pristine (111) facet of Ni, ordered monolayer of the sulfonic acid C8H18O3S (R-SO3H → RSO3* + ½ H2, R = octyl), 3.21 molecules per nm², 1 per cell
functional: BEEF-vdW on rev-vdW-DF2 geometries
remark: not checked against measurements
energy of reaction per attached molecule starting from the unfunctionalised substrate and the gas (negative if downhill): -1.16 eV
work function of the surface without the monolayer: 5.27 eV

the reaction Me-amd* + HCOOH* → HMe-amd* + HCOO* on Co(0001), HMe-amd: N,N'-dimethylacetamidine, Me-amd: N,N'-dimethylacetamidinate
functional: r2SCAN+rVV10//rev-vdW-DF2
remark: not checked against measurements
ΔEr (each adsorbed species calculated separately): -0.44 eV

ZnGaInO4 [P2/m], N–Li defect pair (N_O–Li_Zn), with its cations ordered, on the O site with 2 Ga + 2 Zn neighbours at a mean 2.03 Å, net spin 1 μB at charge -1 and 0 μB at charge -2
functional: DD-r2SCAN
remark: the pair isn't bound at some charges; such values missed their lab check
Franck–Condon relaxation energy in charge state -1 after a vertical transition from charge state -2: 1.70 eV
S (q = -1, from the q = -2 geometry): 77
1D effective phonon energy ħΩ, charge -1, -1/-2 CCD: 19 meV
Franck–Condon relaxation energy in charge state -2 after a vertical transition from charge state -1: 1.24 eV
S (q = -2, from the q = -1 geometry): 50
1D effective phonon energy ħΩ, charge -2, -1/-2 CCD: 21 meV

monoclinic Ga2O3, Pd dopant on a Ga site (Pd_Ga), charge -1, spin 1, on the Ga site with 6 O at a mean 2.00 Å, about Cs symmetry, nucleus: Pd with 6 O at 2.12 to 2.24 Å, part of the defect and with the most spin
functional: PBEsol on HSE06 geometries
net unpaired spin inside the atomic Voronoi polyhedron: 1.260 electrons

Ge-I, I substitutional (I_Ge)
functional: r²SCAN
unpaired-electron count n_unp at a net charge of -1: 0.0

interstitial H near the interface of monoclinic ZrO2(001) on amorphous SiO2, 0.4 Å into the amorphous SiO2 from interface 1, bonded to 1 O at charge +1, bonded to 2 Zr at charge -1
functional: r²SCAN
remark: one site in one model; a metastable level in HSE06; the H stays a proton, with its electrons on the stack's own atoms; its depth differs with its charge; the same calculation in HSE06 missed its lab check
(0/-1) charge transition level above the VBM of monoclinic ZrO2: 2.73 eV

metal-ferroelectric-metal stack of (001)-oriented P4mm PbZr0.5Ti0.5O3 and Au(001) electrodes at zero bias, 17 cation planes thick, ending in PbO, ordered alloy, fcc Au strained to fit the film, abrupt single-domain model
functional: PBEsol on r2SCAN+rVV10 geometries
remark: the same calculation in r2SCAN+rVV10 missed its lab check; includes any change in the interface's bonding
switching-induced shift of the electron injection barrier (P away from minus toward the electrode): 1.09 eV

Si(100)-(2×1) with the dangling bond of every dimer atom saturated by one Cl, F atom (bonded to Si of the surface; 1.4 Å below the adsorbate-free surface's top heavy atom) of reacted SF4 (split into F2S (with no bond to the surface) and 2 × F (on Si)), coverage 0.85 per nm²
functional: r2SCAN ΔSCF on r2SCAN+rVV10 geometries
remark: its lab check passed, but had no case like this; other products may be lower
F 1s binding energy (referenced to the vacuum level of the adsorbate-free surface, calibrated to one measured line): 691.57 eV